Within r2SCAN, orthorhombic V3Mo2Ru in Cmmm, No. 65 is found to have a mean atomic volume of 14 Å^3/atom.

monoclinic Sc6GeS3 in C2/m, No. 12 (spin-orbit: if heavy) was studied in r2SCAN, where its phonon-limited resistivity at 300 K along the most conductive direction (r2SCAN, with any spin-orbit correction) equals 38.12 μΩ·cm, its r2SCAN electrical resistivity anisotropy ratio (max/min, including any SOC correction) equals 1.48, its r2SCAN Ziman electron-phonon resistivity at 77 K, SOC-corrected where applicable equals 5.44 μΩ·cm, its temperature coefficient of the phonon-limited resistivity at 300 K (r2SCAN, with any spin-orbit correction) equals 0.380 % per K, its Drude momentum relaxation time of electrons at 300 K in r2SCAN, with any spin-orbit coupling correction included equals 13.7 fs and its intraband plasma energy at the r2SCAN level equals 2.86 eV.

Within r²SCAN+rVV10, the cubic In3GaSb4(111) surface in P-43m, No. 215 is found to have a surface energy of 0.5 J m⁻².

cubic MnGe in P2_13, No. 198 was studied in r²SCAN, from the Fermi surface, where its average Drude plasma frequency equals 2.05 eV.

The (11-1) surface of Cs2NdP5O15 in Cc was studied in r2SCAN, where its surface energy equals 0.6 J m⁻².

trigonal NiCuSb2 in P-3m1, No. 164 was studied in r2SCAN, where its crystallographic density D_x equals 8.31 g cm⁻³, its energy above the convex hull of competing phases equals 14 meV/atom, its E_coh equals 3.54 eV atom⁻¹ and its DOS at the Fermi level equals 0.35 per eV per atom.

Within Boltzmann equation in r²SCAN+rVV10, In2SbAs in I-42d is found to have a ratio of coherence conductivity κ_c to total lattice thermal conductivity κ_L at 300 K (BTE with the r2SCAN functional) of 1.21 % and a r2SCAN BTE mode-averaged phonon linewidth normalized by frequency at 300 K of 1.24 %.

the rhombohedral CdGa4As4Se(11-26) surface in R3m, No. 160 was studied in r2SCAN, where its surface energy equals 0.7 J m⁻².

Within r2SCAN, the orthorhombic La3Cu2In3(010) surface in Cmcm, No. 63 is found to have an E_vac − E_F of 2.8 eV.

Within PBEsol, the orthorhombic Th2Al2C3(100) surface in Pnnm, No. 58 is found to have an E_vac − E_F of 3.5 eV.

Within Boltzmann equation in r²SCAN, cubic Y3ScO6 in Ia-3, No. 206 is found to have a ratio of coherence conductivity κ_c to total lattice thermal conductivity κ_L at 300 K (BTE with the r2SCAN functional) of 8.41 %, a κ_L,max/κ_L,min at 300 K (r2SCAN, BTE) of 1.00, a 300 K lattice thermal conductivity (LTC) in the lowest-κ direction from r2SCAN Boltzmann transport calculations of 8.89 W/m-K, a r2SCAN BTE mode-averaged phonon linewidth normalized by frequency at 300 K of 1.72 % and an average κ_L (r2SCAN, 300 K) of 8.89 W/m-K.

Within HSE06 with spin-orbit coupling, monoclinic AgTe in C2/m, No. 12 is found to have an E_inv (HSE06, negative for inverted bands) of 0.59 eV, a bandgap calculated using HSE06 with SOC of 0.00 eV and a HSE06 topologically non-trivial gap of 0.00 eV.

Within HSE06, orthorhombic perovskite LaInO3 is found to have a computed smallest direct gap of 4.39 eV and a computed energy gap including spin-orbit interaction of 4.38 eV.

Within r²SCANh, orthorhombic CaTa2N4 in Ama2, No. 40 is found to have a computed smallest direct gap of 2.17 eV, a crystallographic density D_x of 9.08 g cm⁻³ and an energy above the convex hull of competing phases of -31 meV/atom.

Within r²SCAN+rVV10, orthorhombic SrLa3Te4 in Cmmm, No. 65 is found to have a shear modulus G of 27 GPa and a Young modulus of 70 GPa.

La(CN2)F in Cmcm was studied in the Bethe-Salpeter equation for an X-ray absorption spectrum (on r²SCAN's bands), where its C K-edge XANES first-peak cross section (BSE) equals 10.4 Mb.